amorphous Ga-Zn oxide (Ga:Zn = 1:1), Ga atom (with a share of the trapped electrons; neighbours O at 1.85, 1.87 and 1.94 Å; nearest metal Ga at 2.59 Å; 3.73 Å from the defect) at interstitial H (charge -1; as a hydroxyl; nearest metals Zn at 2.2 Å, Zn at 2.4 Å, Ga at 2.5 Å, Ga at 3.0 Å and Ga at 3.0 Å) by HSE06 ΔSCF on r2SCAN geometries (remark: not checked against measurements; a learned potential made the glass; metals trap two of the electrons; includes a lasting rearrangement of the glass; without the cell's charged background, about 0.2 eV higher per unit of positive charge) → Ga 2p core-level shift (CLS) from the mean Ga binding energy in the pristine film -0.34 eV
α-AlF3 (R-3c), interstitial Mn by DD-RSH-CAM → r<sub>min</sub>(Mn–F), charge state q = +2 2.12 Å, r<sub>min</sub>(Mn–F), charge state q = +1 2.29 Å, r<sub>min</sub>(Mn–F), charge state q = -1 1.97 Å, r<sub>min</sub>(Mn–F), charge state q = -3 2.08 Å
0.25 ML O(hcp)/Ru(0001)-(2×2), C atom (in C4H11NSi; bonded to 3 H and C; 3.3 Å above the adsorbate-free surface's top heavy atom) of reacted SiH3(NEt2) (split into C4H11NSi (on O and Ru) and 2 × H (on Ru)), surface concentration Γ = 0.99 nm⁻² by PBEsol ΔSCF on r2SCAN+rVV10 geometries (remark: its lab check passed, but had no case like this; other products may be lower; the hole is probably overscreened in this small cell) → E<sub>B</sub>(C 1s) (E<sub>F</sub> = 0, calibrated to one experimental line) 284.95 eV
Si(OSiH<sub>3</sub>)(OH)<sub>2</sub>-OH + HF<sub>2</sub>⁻ + NH<sub>4</sub>⁺ reaction (aqueous, Si-O cleavage, SiO<sub>2</sub> cluster model), associative mechanism, 3 additional explicit waters, preformed etchant complex at 1 mol/L by ωB97M-V/SMD//B3LYP-D4 (remark: this method missed its lab check; the vibrations don't confirm a saddle) → free energy of the hydrogen-transfer transition state TS2 with respect to the isolated reactants at 25 °C 34.4 kJ/mol
reaction Mo(CH2CHCH2)Cp(CO)2* → Mo(cyclo[CCHCHCHCH])(CH2CHCH2)(CO)2* + H* on Mo(111) by rev-vdW-DF2 (remark: this method puts whole depositions too far uphill) → ΔE of reaction with adsorbates at infinite separation -0.08 eV
TaSi2 (P6222), Sb on Ta's site by r²SCAN (remark: not checked against measurements) → dissolution energy of Sb with elemental bulk Sb and Ta as reference states 6.49 eV
clean Ta(110), ordered monolayer of the amine C12H27N (R-NH2 → RNH2*, R = dodecyl), 2-molecule cell, 3.72 molecules/nm² by BEEF-vdW on rev-vdW-DF2 geometries (remark: this kind of calculation missed its lab check; such changes were mostly too negative) → work function difference (coated minus uncoated) -2.56 eV
interstitial H in amorphous In-Ga-Zn oxide (In:Ga:Zn = 1:1:4), 156-atom sample no. 4, Fermi level at the conduction band minimum, against ½H2 by HSE06 (relaxed in HSE06) (remark: a learned potential made the glass; the activation energy is too high, to judge by measurements) → ΔE<sub>f</sub>(min) + ΔE<sub>m</sub>(long-range) for charge state +1 0.25 eV